| Formula | Space group | Case | Functional | Work function Φ [eV] |
|---|---|---|---|---|
| MnRhSi (manganese rhodium silicide) | Pnma | (210)-oriented surface | r²SCAN | 4.77 |
| Fe-Ir compound Fe₄Ir | I4/m | (001)-oriented surface | r²SCAN | 3.99 |
| LiSr₄CuNi₂N₄(101) slab | Fmmm | no spin | r²SCAN | 2.71 |
| Mn₈Ge (manganese germanide) | I4/mmm | (301)-oriented surface | r²SCAN | 4.40 |
| InSn₃Sb (indium tin antimonide) | C2/m | (111̄)-oriented surface | r2SCAN+rVV10 | 4.42 |
| Nb-Tc compound Nb₂Tc | I4/mmm | (211)-oriented surface | r²SCAN | 3.71 |
| CuCoSe₂ (copper cobalt selenide) | P4̄2m | (001)-oriented surface | r²SCAN | 5.51 |
| Fe-Pd-Au compound FePd₆Au | P4/mmm | (113)-oriented surface | r²SCAN | 4.94 |